DFT results

RPBE//rev-vdW-DF2 gives the reaction Mo(acac)* → Mo(CH3C(O)CHC(CH2)O)* + H* on Mo(321) (acac: acetylacetonate) (remark: this method puts whole depositions too far uphill) a ΔrE for separately adsorbed species of -0.57 eV. r2SCAN+rVV10 gives the reaction P-O + HF → P-F + H-O of one molecule with one P-O bond in PSG with a cation fraction P/(P + Si) of 1/9 (model Si32P4O74) (one representative 1.55 Å P–O bond in a 147° P–O–Si linkage, with 4 O ligands on the attacked P and 1 P and 1 Si on the leaving O) (remark: this method missed its lab check on reaction energies; the glass is a bond-switching model) a reaction energy relative to the gas-phase molecule and the pristine glass (negative = exothermic) of -0.15 eV. r2SCAN+rVV10 predicts that the reaction Ru(dmbd)(CO)3 → Ru(dmbd)(CO)2* + CO (Ru(dmbd)(CO)3 = tricarbonyl(2,3-dimethylbutadiene)ruthenium) on wurtzite CoO(0001) with 5.7 bridging OH per nm² (a model of cobalt's native oxide) (1.40 nm² cell) (remark: not checked against measurements) has an adsorbed-product state energy with respect to the isolated reactants of -0.17 eV, an energy of the separated products relative to the separated reactants of -0.02 eV and a desorption energy E_des of the gas-phase product of 0.15 eV. r2SCAN+rVV10//rev-vdW-DF2 gives the reaction Rh(C2H4)2(acac)* + O* → Rh(C2H4)2* + CH3C(O)2CHC(CH3)O* on Rh(211) (acac: acetylacetonate) (remark: this method puts whole depositions too far uphill; a pose with a barely broken bond is lower; the slab's lower magnetic state isn't used) a ΔrE for separately adsorbed species of -0.82 eV. RPBE//r2SCAN+rVV10 predicts that the reaction SiH2(g) → SiH2* (addition to dangling bonds; one Si atom bonds to the bare site) at a bare Si atom on 4H-polytype SiC(0001) otherwise covered by H (H on an adjacent Si, 0.98 nm² surface cell) (remark: not checked against measurements; a structure isn't fully relaxed) has an E(product) − E(separated reactants) of -2.09 eV. RPBE//rev-vdW-DF2 predicts that CCH2CH2CH(O)CHC* + O* -> CCH2CHCH(O)CHC* + OH* on Ru (0001) (remark: not checked against measurements) has a ΔrE for separately adsorbed species of 1.14 eV. rev-vdW-DF2 predicts that H* + Ti(C2H5)I3* → C2H6* + TiI3* on Al-terminated Al3Ti(110) (remark: this method puts whole depositions too far uphill) has a ΔrE for separately adsorbed species of -0.47 eV. RPBE//rev-vdW-DF2 gives WOCl4* + Si* → WOCl3* + SiCl* on Si-terminated tetragonal WSi2(112) (remark: this method puts whole depositions too far uphill; the surface itself rearranges) a ΔrE for separately adsorbed species of -0.45 eV.